Simulation summary

| Formula | Space group | System | Method | Remark | Electron effective mass m* [mₑ] | measured |
|---|---|---|---|---|---|---|
| InAlTeSe2 | Cm | on the lattice of InAlTeS2 | HSE12s | doubtful | 0.17 | - |
| C6H3I2NSe3 | P-1, No. 2 | - | r2SCAN+D3(BJ) | - | 1.03 | - |
| As2 Br3 Fe2 N3 | P1, No. 1 | lattice fixed to that of Fe2P2N3Br3 | rVV10 | doubtful | 4.03 | - |
| Ca4 Cu4 S1 Se4 Te1 | P-1, No. 2 | - | r²SCAN | - | 0.35 | - |
| C10H8N2S2 | P21/c, No. 14 | - | r2SCAN+D3(BJ) | - | 1.68 | - |
| C14H8Se2 | P21/c | -1% biaxial strain in the (100) plane | r2SCAN+rVV10 | - | 2.13 | - |
| As1 B2 Sb1 | Cm, No. 8 | - | r2SCAN-L | - | 0.30 | - |
| F8 In1 Nb1 | Amm2, No. 38 | - | r2SCAN+D3(BJ) | - | 0.88 | - |
| Mg1 Mo2 O8 Zn1 | P2, No. 3 | shear strain of +2.25% between the [010] and [001] directions | GGA-PBEsol | - | 1.42 | - |
| chalcopyrite magnesium silicon phosphide | - | [110] axis strained uniaxially by -3% | HSE | - | 0.33 | - |
| Cu2 Ga1 In1 S4 | I-42m, No. 121 | - | GGA-PBEsol | doubtful: the gap is so narrow that the bands may be inverted | 0.07 | - |
| NaInHfF6 | P312 | +3% biaxial strain in the (10-10) plane, other dimensions held | HSE | doubtful | 1.00 | - |
| Cd2Zn2TeS3 | Cm | - | HSE | - | 0.16 | - |
| Mg3Al2O6 | R3m | - | r²SCAN | - | 0.37 | - |
| gahnite (zinc aluminate) | - | +1% uniaxial deformation along [110], cell otherwise fixed | GGA-PBEsol | - | 0.34 | - |
| Ba1 Na2 S3 Se1 Si1 | P1, No. 1 | - | SG4 | - | 0.48 | - |
| Ga1 In1 S3 | P61, No. 169 | [0001] axis strained uniaxially by -1.5% | r²SCAN | - | 0.26 | - |
| C4H3FeO4P | Cc, No. 9 | - | HSE06+D3 | doubtful | 3.40 | - |
| double perovskite strontium aluminum tantalate | - | biaxially strained by +0.5% in the (110) plane | vdW-DF3-opt2 | - | 0.84 | - |
| CCl3F3Si | C2/m | - | rVV10 | - | 1.98 | - |
| Ca1 Hf3 O9 Sr2 | Pm, No. 6 | - | vdW-DF3-opt2 | - | 0.71 | - |
| Cs2 La2 S1 Se3 | P3m1, No. 156 | - | r²SCAN | - | 0.62 | - |
| Se (selenium) | C2/c, No. 15 | under 8 GPa | r2SCAN+D3(BJ) | - | 0.28 | - |
| MgAlGaHfO6 | R3 | - | r2SCAN+rVV10 | - | 0.42 | - |
| CaS2O5 | C2/c | - | r²SCAN | - | 3.43 | - |
| Ga2Te3 (gallium(III) telluride) | P61, No. 169 | - | r²SCAN | doubtful | 0.80 | Ga2Te3 (α, cubic, F-43m): electron mass 0.39 m_e |
| As8 Ge1 Mg4 Sn3 | P1, No. 1 | - | GGA-PBEsol | - | 0.06 | - |
| ZrMnO4 | P21/c | at 6 GPa | r²SCAN | doubtful | 0.68 | - |
| Ge1 S6 Sn2 | R-3, No. 148 | - | r2SCAN+rVV10 | - | 0.42 | - |
| wolframite-type MgMoO4 | P2/c | - | AM05 | - | 1.67 | - |
| Bi1 O2 P1 Sr5 | Cm, No. 8 | - | r²SCAN | - | 0.22 | - |
| Ca1 Mg1 Rb2 Sb2 | P-4m2, No. 115 | [001] axis strained uniaxially by -1% | PBEsol+D3 | - | 0.15 | - |